First-principles data

## C17H17ClN2O3 [P-1]
r2SCAN+rVV10 results
electric field gradient (EFG) V$_{zz}$ at chlorine nuclei: 37.6 ×10²¹ V/m²
chlorine electric field gradient (EFG) asymmetry parameter: 0.01
Cl quadrupolar coupling magnitude: 74.3 MHz
maximum chlorine nuclear quadrupole resonance (NQR) frequency: 37.1 MHz

## orthorhombic ZnAlON [Pca2$_{1}$]
r2SCAN meta-GGA results
electric field gradient (EFG) V$_{zz}$ at zinc nuclei: 19.8 ×10²¹ V/m²
zinc electric field gradient (EFG) asymmetry parameter: 0.08
Zn quadrupolar coupling magnitude: 58.3 MHz
maximum zinc nuclear quadrupole resonance (NQR) frequency: 17.5 MHz
electric field gradient (EFG) V$_{zz}$ at aluminum nuclei: -3.88 ×10²¹ V/m²
aluminum electric field gradient (EFG) asymmetry parameter: 0.26

## monoclinic tin iridium telluride (SnIrTe) [P2$_{1}$/c]
r2SCAN meta-GGA results
electric field gradient (EFG) V$_{zz}$ at tin nuclei: -33.7 ×10²¹ V/m²
tin electric field gradient (EFG) asymmetry parameter: 0.27
electric field gradient (EFG) V$_{zz}$ at tellurium nuclei: -13.2 ×10²¹ V/m²
tellurium electric field gradient (EFG) asymmetry parameter: 0.54

## hexagonal titanium vanadium phosphide (Ti$_{3}$V$_{2}$P$_{3}$) [P6$_{3}$/mcm]
r2SCAN meta-GGA results
electric field gradient (EFG) V$_{zz}$ at titanium nuclei: -2.38 ×10²¹ V/m²
titanium electric field gradient (EFG) asymmetry parameter: 0.43
Ti quadrupolar coupling magnitude: 14.2 MHz
maximum titanium nuclear quadrupole resonance (NQR) frequency: 2.99 MHz
electric field gradient (EFG) V$_{zz}$ at vanadium nuclei: -2.11 ×10²¹ V/m²
vanadium electric field gradient (EFG) asymmetry parameter: 0.00

## Ag3Zn3Ga2 [C2/m]
r2SCAN meta-GGA results
electric field gradient (EFG) V$_{zz}$ at gallium nuclei: -8.32 ×10²¹ V/m²
gallium electric field gradient (EFG) asymmetry parameter: 0.26
Ga quadrupolar coupling magnitude: 34.4 MHz
maximum gallium nuclear quadrupole resonance (NQR) frequency: 17.4 MHz

## cubic ordered Hf$_{0.75}$Zr$_{0.25}$C [Pm$\bar{3}$m]
r2SCAN meta-GGA results
electric field gradient (EFG) V$_{zz}$ at hafnium nuclei: 0.33 ×10²¹ V/m²
hafnium electric field gradient (EFG) asymmetry parameter: 0.00
Hf quadrupolar coupling magnitude: 27.2 MHz
maximum hafnium nuclear quadrupole resonance (NQR) frequency: 5.83 MHz
electric field gradient (EFG) V$_{zz}$ at zirconium nuclei: 0.00 ×10²¹ V/m²

## monoclinic C$_{2}$H$_{6}$CuISe [P2$_{1}$/c]
r2SCAN+rVV10 results
electric field gradient (EFG) V$_{zz}$ at copper nuclei: -1.47 ×10²¹ V/m²
copper electric field gradient (EFG) asymmetry parameter: 0.96
Cu quadrupolar coupling magnitude: 7.81 MHz
maximum copper nuclear quadrupole resonance (NQR) frequency: 4.46 MHz
electric field gradient (EFG) V$_{zz}$ at selenium nuclei: -38.0 ×10²¹ V/m²
selenium electric field gradient (EFG) asymmetry parameter: 0.60

## tetragonal LiYbO$_{2}$ (lithium ytterbium oxide) [I4$_{1}$/amd]
r2SCAN meta-GGA results
electric field gradient (EFG) V$_{zz}$ at lithium nuclei: 0.23 ×10²¹ V/m²
lithium electric field gradient (EFG) asymmetry parameter: 0.55
Li quadrupolar coupling magnitude: 0.220 MHz
maximum lithium nuclear quadrupole resonance (NQR) frequency: 0.115 MHz
electric field gradient (EFG) V$_{zz}$ at oxygen nuclei: -2.10 ×10²¹ V/m²
oxygen electric field gradient (EFG) asymmetry parameter: 0.35

## monoclinic thallium chloride (TlCl$_{4}$) [C2/m]
r2SCAN+rVV10 results
electric field gradient (EFG) V$_{zz}$ at thallium nuclei: 1.65 ×10²¹ V/m²
thallium electric field gradient (EFG) asymmetry parameter: 0.43

## orthorhombic calcium vanadium antimonide (CaV$_{3}$Sb$_{4}$) [Fmmm]
r2SCAN meta-GGA results
electric field gradient (EFG) V$_{zz}$ at calcium nuclei: -0.62 ×10²¹ V/m²
calcium electric field gradient (EFG) asymmetry parameter: 0.31
Ca quadrupolar coupling magnitude: 0.612 MHz
maximum calcium nuclear quadrupole resonance (NQR) frequency: 0.130 MHz

## hexagonal Sr$_{3}$(BO$_{3}$)P [P6$_{3}$/mmc]
r2SCAN meta-GGA results
electric field gradient (EFG) V$_{zz}$ at oxygen nuclei: -5.18 ×10²¹ V/m²
oxygen electric field gradient (EFG) asymmetry parameter: 0.62
O quadrupolar coupling magnitude: 3.21 MHz
maximum oxygen nuclear quadrupole resonance (NQR) frequency: 0.904 MHz

## C14H13BrHgI2N4 [P-1]
r2SCAN+rVV10 results
electric field gradient (EFG) V$_{zz}$ at bromine nuclei: 75.0 ×10²¹ V/m²
bromine electric field gradient (EFG) asymmetry parameter: 0.08
Br quadrupolar coupling magnitude: 560 MHz
maximum bromine nuclear quadrupole resonance (NQR) frequency: 280 MHz

## MnZrS4 [P2/m]
r2SCAN+rVV10 results
electric field gradient (EFG) V$_{zz}$ at manganese nuclei: 1.62 ×10²¹ V/m²
manganese electric field gradient (EFG) asymmetry parameter: 0.77
Mn quadrupolar coupling magnitude: 12.9 MHz
maximum manganese nuclear quadrupole resonance (NQR) frequency: 3.55 MHz
electric field gradient (EFG) V$_{zz}$ at zirconium nuclei: -2.38 ×10²¹ V/m²
zirconium electric field gradient (EFG) asymmetry parameter: 0.29

## trigonal KTiIO$_{6}$ [P312]
r2SCAN meta-GGA results
electric field gradient (EFG) V$_{zz}$ at oxygen nuclei: 12.6 ×10²¹ V/m²
oxygen electric field gradient (EFG) asymmetry parameter: 0.12
O quadrupolar coupling magnitude: 7.80 MHz
maximum oxygen nuclear quadrupole resonance (NQR) frequency: 2.33 MHz

## HfTiFe4 [F-43m]
r2SCAN meta-GGA results
electric field gradient (EFG) V$_{zz}$ at hafnium nuclei: 0.00 ×10²¹ V/m²
electric field gradient (EFG) V$_{zz}$ at titanium nuclei: 0.00 ×10²¹ V/m²
electric field gradient (EFG) V$_{zz}$ at iron nuclei: -5.99 ×10²¹ V/m²
iron electric field gradient (EFG) asymmetry parameter: 0.00

## triclinic MgFeV(P$_{2}$O$_{7}$)$_{2}$ [P1]
r2SCAN+U results
electric field gradient (EFG) V$_{zz}$ at vanadium nuclei: -5.92 ×10²¹ V/m²
vanadium electric field gradient (EFG) asymmetry parameter: 0.58
V quadrupolar coupling magnitude: 7.45 MHz
maximum vanadium nuclear quadrupole resonance (NQR) frequency: 1.54 MHz

## Mg8Ag2In [C2/m]
r2SCAN meta-GGA results
electric field gradient (EFG) V$_{zz}$ at silver nuclei: 4.63 ×10²¹ V/m²
silver electric field gradient (EFG) asymmetry parameter: 0.98
electric field gradient (EFG) V$_{zz}$ at indium nuclei: 5.24 ×10²¹ V/m²
indium electric field gradient (EFG) asymmetry parameter: 0.08
In quadrupolar coupling magnitude: 97.9 MHz
maximum indium nuclear quadrupole resonance (NQR) frequency: 16.3 MHz

## trigonal barium chromium niobium oxide (Ba$_{3}$Cr$_{2}$NbO$_{9}$) [P$\bar{3}$m1]
r2SCAN+U results
electric field gradient (EFG) V$_{zz}$ at chromium nuclei: -4.12 ×10²¹ V/m²
chromium electric field gradient (EFG) asymmetry parameter: 0.12
Cr quadrupolar coupling magnitude: 15.0 MHz
maximum chromium nuclear quadrupole resonance (NQR) frequency: 7.49 MHz
electric field gradient (EFG) V$_{zz}$ at niobium nuclei: -1.56 ×10²¹ V/m²
niobium electric field gradient (EFG) asymmetry parameter: 0.02

## tetragonal strontium silver silicide (SrAg$_{2}$Si$_{2}$) [I4/mmm]
r2SCAN meta-GGA results
electric field gradient (EFG) V$_{zz}$ at strontium nuclei: 2.08 ×10²¹ V/m²
strontium electric field gradient (EFG) asymmetry parameter: 0.00
Sr quadrupolar coupling magnitude: 15.4 MHz
maximum strontium nuclear quadrupole resonance (NQR) frequency: 2.56 MHz
electric field gradient (EFG) V$_{zz}$ at silver nuclei: -1.26 ×10²¹ V/m²
silver electric field gradient (EFG) asymmetry parameter: 0.00

## orthorhombic VMnFe$_{14}$ intermetallic [Cmmm]
r2SCAN meta-GGA results
electric field gradient (EFG) V$_{zz}$ at vanadium nuclei: 0.44 ×10²¹ V/m²
vanadium electric field gradient (EFG) asymmetry parameter: 0.91
V quadrupolar coupling magnitude: 0.557 MHz
maximum vanadium nuclear quadrupole resonance (NQR) frequency: 0.109 MHz
electric field gradient (EFG) V$_{zz}$ at manganese nuclei: 2.02 ×10²¹ V/m²
manganese electric field gradient (EFG) asymmetry parameter: 0.87

## tetragonal barium rhodium silver antimonide (BaRhAgSb$_{2}$) [P4/nmm]
r2SCAN+rVV10 results
electric field gradient (EFG) V$_{zz}$ at silver nuclei: -2.45 ×10²¹ V/m²
silver electric field gradient (EFG) asymmetry parameter: 0.00

## LaMgZn2Si2 [P-3m1]
r2SCAN meta-GGA results
electric field gradient (EFG) V$_{zz}$ at silicon nuclei: -0.79 ×10²¹ V/m²
silicon electric field gradient (EFG) asymmetry parameter: 0.00

## Ca2MgO3 [P-3m1]
r2SCAN meta-GGA results
electric field gradient (EFG) V$_{zz}$ at calcium nuclei: -1.38 ×10²¹ V/m²
calcium electric field gradient (EFG) asymmetry parameter: 0.00
Ca quadrupolar coupling magnitude: 1.36 MHz
maximum calcium nuclear quadrupole resonance (NQR) frequency: 0.291 MHz
electric field gradient (EFG) V$_{zz}$ at magnesium nuclei: 0.68 ×10²¹ V/m²
magnesium electric field gradient (EFG) asymmetry parameter: 0.00

## CsRb2NpCl6 [P21/c]
r2SCAN+U results
electric field gradient (EFG) V$_{zz}$ at cesium nuclei: -4.74 ×10²¹ V/m²
cesium electric field gradient (EFG) asymmetry parameter: 0.57
Cs quadrupolar coupling magnitude: 0.393 MHz
maximum cesium nuclear quadrupole resonance (NQR) frequency: 0.081 MHz
electric field gradient (EFG) V$_{zz}$ at rubidium nuclei: 2.95 ×10²¹ V/m²
rubidium electric field gradient (EFG) asymmetry parameter: 0.62

## orthorhombic calcium silver germanide (CaAgGe) [Imm2]
r2SCAN meta-GGA results
electric field gradient (EFG) V$_{zz}$ at silver nuclei: 16.8 ×10²¹ V/m²
silver electric field gradient (EFG) asymmetry parameter: 0.08
electric field gradient (EFG) V$_{zz}$ at germanium nuclei: 10.5 ×10²¹ V/m²
germanium electric field gradient (EFG) asymmetry parameter: 0.00
Ge quadrupolar coupling magnitude: 49.6 MHz
maximum germanium nuclear quadrupole resonance (NQR) frequency: 8.26 MHz

## KAuCl₂ [R3̄m]
r2SCAN+rVV10 results
electric field gradient (EFG) V$_{zz}$ at potassium nuclei: -0.114 ×10²¹ V/m²
potassium electric field gradient (EFG) asymmetry parameter: 0.01
K quadrupolar coupling magnitude: 0.166 MHz
maximum potassium nuclear quadrupole resonance (NQR) frequency: 0.083 MHz
electric field gradient (EFG) V$_{zz}$ at chlorine nuclei: 18.2 ×10²¹ V/m²
chlorine electric field gradient (EFG) asymmetry parameter: 0.00

## NASICON-type NaTi$_{2}$(AsO$_{4}$)$_{3}$
r2SCAN meta-GGA results
electric field gradient (EFG) V$_{zz}$ at sodium nuclei: -1.10 ×10²¹ V/m²
sodium electric field gradient (EFG) asymmetry parameter: 0.00
Na quadrupolar coupling magnitude: 2.76 MHz
maximum sodium nuclear quadrupole resonance (NQR) frequency: 1.38 MHz
electric field gradient (EFG) V$_{zz}$ at titanium nuclei: 0.06 ×10²¹ V/m²
titanium electric field gradient (EFG) asymmetry parameter: 0.00

## Cu2Sn3Cl8 [C2/m]
r2SCAN+rVV10 results
electric field gradient (EFG) V$_{zz}$ at copper nuclei: 7.67 ×10²¹ V/m²
copper electric field gradient (EFG) asymmetry parameter: 0.09
Cu quadrupolar coupling magnitude: 40.8 MHz
maximum copper nuclear quadrupole resonance (NQR) frequency: 20.4 MHz

## monoclinic NaPb$_{2}$ICl$_{4}$ [C2/m]
r2SCAN+rVV10 results
electric field gradient (EFG) V$_{zz}$ at iodine nuclei: -30.1 ×10²¹ V/m²
iodine electric field gradient (EFG) asymmetry parameter: 0.48
I quadrupolar coupling magnitude: 501 MHz
maximum iodine nuclear quadrupole resonance (NQR) frequency: 144 MHz

## tetragonal Y$_{5}$AgGa$_{2}$ intermetallic [I4/mcm]
r2SCAN meta-GGA results
electric field gradient (EFG) V$_{zz}$ at silver nuclei: -3.77 ×10²¹ V/m²
silver electric field gradient (EFG) asymmetry parameter: 0.00
electric field gradient (EFG) V$_{zz}$ at gallium nuclei: 3.82 ×10²¹ V/m²
gallium electric field gradient (EFG) asymmetry parameter: 0.69
Ga quadrupolar coupling magnitude: 15.8 MHz
maximum gallium nuclear quadrupole resonance (NQR) frequency: 8.49 MHz

## perovskite EuFeO$_{3}$
r2SCAN+U results
electric field gradient (EFG) V$_{zz}$ at iron nuclei: 1.42 ×10²¹ V/m²
iron electric field gradient (EFG) asymmetry parameter: 0.37

## tetragonal TiW$_{2}$Ir$_{9}$ intermetallic [P4/mmm]
r2SCAN meta-GGA results
electric field gradient (EFG) V$_{zz}$ at titanium nuclei: 0.47 ×10²¹ V/m²
titanium electric field gradient (EFG) asymmetry parameter: 0.00
Ti quadrupolar coupling magnitude: 2.79 MHz
maximum titanium nuclear quadrupole resonance (NQR) frequency: 0.597 MHz